the reaction MoCp2Cl2* → MoCpCl2* + (Cp)* on Mo(110) precovered with 9.1 NH per nm², 1.75 nm² cell by RPBE//rev-vdW-DF2 (remark: the layer has a lower arrangement that the search missed; the layer rearranges into a higher form than its reference, and a lower one may exist; the clean surface's value is doubtful; the clean surface was searched harder than the layer; only an estimate, as no saddle converged; it binds differently on the clean surface) => transition-state energy relative to that on the clean surface, both referenced to the gas phase 2.38 eV
H$_2$O* + O* → 2 OH* over the (211) face of Ir at an initial O coverage of 9.1 nm⁻², simulation cell of 1.09 nm² in the surface plane by r2SCAN+rVV10//rev-vdW-DF2 (remark: the same calculation in rev-vdW-DF2 missed its lab check on clean surfaces' barriers; the layer has a lower arrangement that the search missed; the layer rearranges into a higher form than its reference, and a lower one may exist; the search may have missed a lower arrangement of the layer) => transition-state energy relative to that on the clean surface, both referenced to the gas phase 0.82 eV
reaction Ru(Me-amd)2(CO)2* → Ru(Me-amd)(CO)2* + Me-amd* on Ru(0001) precovered with 4.4 C2H5 per nm², 1.59 nm² cell, Me-amd: N,N'-dimethylacetamidinate by RPBE//rev-vdW-DF2 (remark: the layer rearranges into a higher form than its reference, and a lower one may exist; the search may have missed a lower arrangement of the layer; the clean surface was searched harder than the layer; DFT didn't follow the whole path; it binds differently on the clean surface) => transition-state energy relative to that on the clean surface, both referenced to the gas phase 3.96 eV
elementary step H$_2$O$_2$* → OOH* + H* on EtCp-covered Rh(111) (1.9 EtCp nm⁻²), simulation cell of 1.57 nm² in the surface plane by optB88-vdW//rev-vdW-DF2 (remark: the same calculation in rev-vdW-DF2 missed its lab check on clean surfaces' barriers; a reactant or product has no intact minimum; the clean surface's cell may differ in width; the clean surface's value is doubtful) => transition-state energy relative to that on the clean surface, both referenced to the gas phase -0.02 eV